Simulation summary

[r2SCAN+U] BaMn2O(PO4)2 (C2), at T = 300 K: median velocity of phonons carrying heat along the best-conducting direction = 2.2 km s⁻¹, median phonon scattering time for heat-carrying modes in the direction of best heat conduction = 5.1 ps
[r2SCAN+U] NiPtO4 (Cmmm), at T = 300 K: median phonon group velocity (heat-carrying modes, minimum-κ direction) = 2.1 km s⁻¹, median phonon lifetime (heat-carrying modes, minimum-κ direction) = 21 ps
[r2SCAN] La2HfO5 (Pnma), at T = 600 K: median phonon group velocity (heat-carrying modes, minimum-κ direction) = 1.6 km s⁻¹, median phonon lifetime (heat-carrying modes, minimum-κ direction) = 13 ps
[r2SCAN] MgIrO4 (Pnc2), at 300 K: median phonon group velocity (heat-carrying modes, minimum-κ direction) = 2.4 km s⁻¹, median phonon lifetime (heat-carrying modes, minimum-κ direction) = 31 ps
[r2SCAN+rVV10] SnTe (Pnma), at T = 300 K: median phonon group velocity (heat-carrying modes, minimum-κ direction) = 0.95 km s⁻¹, median phonon lifetime (heat-carrying modes, minimum-κ direction) = 11 ps
[r2SCAN+rVV10] SnGe2As3 (C2/m), at 600 K: median phonon group velocity (heat-carrying modes, minimum-κ direction) = 0.96 km s⁻¹, median phonon lifetime (heat-carrying modes, minimum-κ direction) = 32 ps
[r2SCAN+rVV10] γ-ZnCl2, at T = 300 K: median velocity of phonons carrying heat along the best-conducting direction = 1.9 km s⁻¹, median phonon scattering time for heat-carrying modes in the direction of best heat conduction = 3.9 ps
[r2SCAN] olivine-type Mg2SiSe4, at T = 300 K: median velocity of phonons carrying heat along the best-conducting direction = 1.8 km s⁻¹, median phonon scattering time for heat-carrying modes in the direction of best heat conduction = 12 ps
[r2SCAN] TlCuHfSe3 (Cmcm), at T = 300 K: median velocity of phonons carrying heat along the best-conducting direction = 1.5 km s⁻¹, median phonon scattering time for heat-carrying modes in the direction of best heat conduction = 2.2 ps
[r2SCAN+rVV10] Ba3NbAs3O (Pnma), at T = 300 K: median velocity of phonons carrying heat along the best-conducting direction = 1.4 km s⁻¹, median phonon scattering time for heat-carrying modes in the direction of best heat conduction = 11 ps
[r2SCAN] Gd3BiO3 (C2/m), at T = 300 K: median phonon group velocity (heat-carrying modes, minimum-κ direction) = 1.2 km s⁻¹, median phonon lifetime (heat-carrying modes, minimum-κ direction) = 11 ps
[r2SCAN] AgAsS (Pnma), at T = 300 K: median phonon group velocity (heat-carrying modes, minimum-κ direction) = 1.0 km s⁻¹, median phonon lifetime (heat-carrying modes, minimum-κ direction) = 10 ps
[r2SCAN+rVV10] WTe2 (P-6m2), at T = 300 K: median velocity of phonons carrying heat along the best-conducting direction = 1.8 km s⁻¹, median phonon scattering time for heat-carrying modes in the direction of best heat conduction = 59 ps
[r2SCAN+rVV10] YBiTe3 (P21/m), at T = 300 K: median velocity of phonons carrying heat along the best-conducting direction = 1.0 km s⁻¹, median phonon scattering time for heat-carrying modes in the direction of best heat conduction = 18 ps
[r2SCAN] TiAl3 (I4/mmm), at 300 K: median velocity of phonons carrying heat along the best-conducting direction = 2.5 km s⁻¹, median phonon scattering time for heat-carrying modes in the direction of best heat conduction = 10 ps
[r2SCAN+rVV10] LuOI (P4/nmm), at 300 K: median velocity of phonons carrying heat along the best-conducting direction = 2.0 km s⁻¹, median phonon scattering time for heat-carrying modes in the direction of best heat conduction = 3.8 ps
[r2SCAN+rVV10] alpha-Hg2MoO4 (C2/c), at T = 600 K: median velocity of phonons carrying heat along the best-conducting direction = 2.0 km s⁻¹, median phonon scattering time for heat-carrying modes in the direction of best heat conduction = 5.8 ps
[r2SCAN] Sr2MnZrS5 (Cmc21), at 600 K: median velocity of phonons carrying heat along the best-conducting direction = 1.5 km s⁻¹, median phonon scattering time for heat-carrying modes in the direction of best heat conduction = 1.5 ps
[r2SCAN] Ga5P3Se2S (Pmm2), at 300 K: median velocity of phonons carrying heat along the best-conducting direction = 1.9 km s⁻¹, median phonon scattering time for heat-carrying modes in the direction of best heat conduction = 61 ps
[r2SCAN+rVV10] SiAsSe3 (R-3), at T = 300 K: median phonon group velocity (heat-carrying modes, minimum-κ direction) = 0.85 km s⁻¹, median phonon lifetime (heat-carrying modes, minimum-κ direction) = 5.4 ps
[r2SCAN] CaRh3B2 (P6/mmm), at 600 K: median velocity of phonons carrying heat along the best-conducting direction = 3.3 km s⁻¹, median phonon scattering time for heat-carrying modes in the direction of best heat conduction = 4.3 ps
[r2SCAN] Co2MnSe4 (C2/m), at T = 600 K: median phonon group velocity (heat-carrying modes, minimum-κ direction) = 1.1 km s⁻¹, median phonon lifetime (heat-carrying modes, minimum-κ direction) = 3.1 ps
[r2SCAN] Li2TaNbO4 (P-6m2), at T = 300 K: median phonon group velocity (heat-carrying modes, minimum-κ direction) = 3.7 km s⁻¹, median phonon lifetime (heat-carrying modes, minimum-κ direction) = 34 ps
[r2SCAN+rVV10] 1T-HfS2 (P-3m1), at 600 K: median phonon group velocity (heat-carrying modes, minimum-κ direction) = 1.5 km s⁻¹, median phonon lifetime (heat-carrying modes, minimum-κ direction) = 36 ps